Within transition-state theory on PBE0-D3(BJ), the gas-phase reaction In(OiPr)3 + H2O → In(OH)(OiPr)2 + iPrOH (remark: not checked against measurements; the saddle lies below the separated products; the reactants first form a complex; the barrier from the reactants' complex may be much higher) is found to have a log10 of the rate per molecule in s⁻¹ under 100 Pa of the co-reactant (400 °C) of 6.6. the gas-phase reaction GaI3 + H2O → GaI2(OH) + HI was studied in transition-state theory on CCSD(T)//PBE0-D3(BJ) (remark: not checked against measurements; the saddle lies below the separated products; the barrier from the reactants' complex may be much higher), where its log10 of the rate per molecule in s⁻¹ under 100 Pa of the co-reactant (200 °C) equals -3.2, its log10 of the rate per molecule in s⁻¹ under 100 Pa of the co-reactant (300 °C) equals -2.0 and its log10 of the rate per molecule in s⁻¹ under 100 Pa of the co-reactant (400 °C) equals -1.2.